ReSnTeS2Se (No. 8) (under biaxial strain of -3% in the (010) plane) was studied in r2SCAN, where its maximum first-shell S–neighbour separation r_max equals 2.585 Å and its lattice strain Δd/d_0 of the (010) planes equals 1.067 %.
Ga4P2AsSb (No. 156) was studied in PBEsol, where its average volume per atom equals 22.7 Å³ per atom.
copper germanium sulphide (Cu2GeS3) (No. 8) (ordered, space group Imm2) was studied in r2SCAN, where its length of lattice vector a equals 6.470 Å, its lattice constant b equals 11.10 Å, its c-axis lattice parameter equals 3.748 Å, its crystal density equals 4.477 g/cm^3 and its mean nearest-neighbour (NN) spacing equals 2.246 Å. In experiments on Cu2GeS3 (low-temperature), the density is 4.46 g/cm³.
SrCuZnGe2 (No. 119) was studied in r2SCAN, where its N(E) within ~0.2 eV of E_F equals 0.217 states/eV per atom, its isotropic shear modulus μ (Hill approximation) equals 48.72 GPa, its aggregate Young's modulus Y (VRH) equals 119.5 GPa, its elastic stiffness constant C11 equals 144.7 GPa, its elastic stiffness constant C12 equals 28.31 GPa and its elastic stiffness constant C13 equals 42.96 GPa.
Within PBEsol, SrPdAl3 (No. 107) is found to have an incompressibility of 74 GPa.
Within rev-vdW-DF2, 6R-tantalum(IV) selenide (No. 160) (-1% [11-20] uniaxial strain) is found to have a N(E) within ~0.2 eV of E_F of 0.624 states/eV per atom.
Within rev-vdW-DF2, VSn3S8 (No. 156) is found to have an average volume per atom of 21.8 Å³ per atom.
Within r2SCAN, MgAg2SiSSe3 (No. 8) is found to have an electron band mass of 0.19 m_e.